Simulation summary

AM05 gives a neutral Te-on-Sb antisite (site 1 of 3) in a sheet of BiSb3Te6 (20-atom cell) (remark: doubtful) a net magnetic moment of the simulation cell (spin only) of 0.280 μ_B and a largest single-site spin moment (m<sub>max</sub>) of 0.106 μ_B.

DFT-PBE gives the Al<sub>Si</sub> defect (site 2 of 2) in HfZrSi<sub>2</sub>O<sub>8</sub> [I-4m2, no. 119] (site fraction 1/6) (remark: doubtful: the moment doesn't fit the electron count, so bands are partly filled on this k-mesh) a net magnetic moment of the simulation cell (spin only) of 0.517 μ_B and a largest single-site spin moment (m<sub>max</sub>) of 0.056 μ_B.

hybrid DFT (HSE06) predicts that a neutral Al vacancy in AlSb [F-43m] (32-atom cell) has a net magnetic moment of the simulation cell (spin only) of 3 μ_B and a largest single-site spin moment (m<sub>max</sub>) of 0.227 μ_B.

PBE+D3 gives the Hg<sub>Na</sub> defect in NaLi<sub>3</sub>H<sub>4</sub> [Pm-3m, no. 221] (site fraction 1/8) a net magnetic moment of the simulation cell (spin only) of 1 μ_B and a largest single-site spin moment (m<sub>max</sub>) of 0.239 μ_B.

DFT-PBEsol gives a neutral Br vacancy in rock-salt CsBr [Fm-3m] (32-atom cell) a net magnetic moment of the simulation cell (spin only) of 0.998 μ_B and a largest single-site spin moment (m<sub>max</sub>) of 0.010 μ_B.

r²SCAN+rVV10 predicts that the neutral Li<sub>i</sub> defect in ZrO<sub>2</sub> [P4<sub>2</sub>/nmc, no. 137] (24-atom host supercell) (remark: doubtful) has a net magnetic moment of the simulation cell (spin only) of 1 μ_B.

DFT-PBE predicts that the Si<sub>Ga</sub> defect in GaAlS<sub>3</sub> [R-3, no. 148] (dopant: Si, 12.5%) (remark: doubtful) has a net magnetic moment of the simulation cell (spin only) of 0.250 μ_B and a largest single-site spin moment (m<sub>max</sub>) of 0.048 μ_B.

DFT (r2SCAN) gives the P<sub>S</sub> defect (site 1 of 3) in Cd<sub>5</sub>BeS<sub>3</sub>Se<sub>3</sub> [P3m1, no. 156] (site fraction 1/12) (remark: doubtful: the moment doesn't fit the electron count, so bands are partly filled on this k-mesh) a net magnetic moment of the simulation cell (spin only) of 0.556 μ_B and a largest single-site spin moment (m<sub>max</sub>) of 0.177 μ_B.

DFT-PBE gives F substituting for O (next to 1 Al and 2 Nb) in AlNbO4 [Cmmm] (1 in 16) a net magnetic moment of the simulation cell (spin only) of 1 μ_B and a largest single-site spin moment (m<sub>max</sub>) of 0.411 μ_B.

SCAN predicts that a neutral Li interstitial in wurtzite MgTe [P63mc] (36-atom cell) (remark: doubtful: the moment doesn't fit the electron count, so bands are partly filled on this k-mesh) has a net magnetic moment of the simulation cell (spin only) of 0.750 μ_B and a largest single-site spin moment (m<sub>max</sub>) of 0.056 μ_B.

DFT (r2SCAN) predicts that the neutral Ga<sub>Cr</sub> defect in CrGaO<sub>3</sub> [R3c, no. 161] (40-atom host supercell) has a net magnetic moment of the simulation cell (spin only) of 21 μ_B and a largest single-site spin moment (m<sub>max</sub>) of 2.901 μ_B.

HSEsol predicts that the Sb<sub>Se</sub> defect in trigonal Se (3.7% Sb-doped, under +1.6% (0001) epitaxial strain) has a net magnetic moment of the simulation cell (spin only) of 1 μ_B and a largest single-site spin moment (m<sub>max</sub>) of 0.035 μ_B.

DFT (LDA) predicts that the neutral H<sub>i</sub> defect in tetragonal perovskite NaTaO<sub>3</sub> (30-atom host supercell) has a net magnetic moment of the simulation cell (spin only) of 1 μ_B and a largest single-site spin moment (m<sub>max</sub>) of 0.323 μ_B.

DFT-PBEsol predicts that a neutral Na vacancy (site 1 of 2) in Na2Ti3Cl8 [R3m] (26-atom cell) (remark: doubtful: two programs disagree under PBEsol) has a net magnetic moment of the simulation cell (spin only) of 1.008 μ_B.

DFT (LDA) predicts that the Ag<sub>Cd</sub> defect in hexagonal H<sub>2</sub>CdO<sub>2</sub> (dopant: Ag, 16.7%) has a net magnetic moment of the simulation cell (spin only) of 1 μ_B and a largest single-site spin moment (m<sub>max</sub>) of 0.411 μ_B.

optB86b-vdW gives the Br<sub>S</sub> defect (next to 3 In) in InGaS<sub>2</sub> [P-6m2, no. 187] (dopant: Br, 6.25%) (remark: doubtful: the moment doesn't fit the electron count, so bands are partly filled on this k-mesh) a net magnetic moment of the simulation cell (spin only) of 0.558 μ_B and a largest single-site spin moment (m<sub>max</sub>) of 0.079 μ_B.